Computed values

Calculations on zirconium niobium silicide (ZrNbSi2) in Pmmm, no. 47 with GGA-PBEsol yield a ΔHf of -0.50 eV/atom.

Calculations on HfSSe in P3m1, no. 156 with optB88-vdW yield a ΔHf of -1.63 eV/atom.

Calculations on TiRhCoAl in Pmmm with GGA-PBE (remark: doubtful: it includes the strain energy of another functional's geometry) yield a ΔHf of -0.70 eV/atom.

Calculations on copper zinc oxide (Cu2Zn3O5) in R3m, no. 160 with GGA-PBE yield a ΔHf of -0.98 eV/atom.

With GGA-PBE, we obtain for ordered HfSn0.5Ge0.5O4 in Cmmm, no. 65 (remark: doubtful: it includes the strain energy of another functional's geometry) a ΔHf of -2.43 eV/atom.

With PET-OMat-S (machine-learned potential), we obtain for zirconium titanium cobalt silicide (ZrTiCoSi2) in I-4m2, no. 119 a ΔHf of -0.66 eV/atom.

With GGA-PBE, we obtain for LuScAl2O6 in I-42m (remark: doubtful: it includes the strain energy of another functional's geometry) a ΔHf of -3.15 eV/atom.

With revPBE+D3(BJ), we obtain for GeSi3C3Sn in P3m1 (remark: doubtful: it includes the strain energy of another functional's geometry) a ΔHf of 0.30 eV/atom.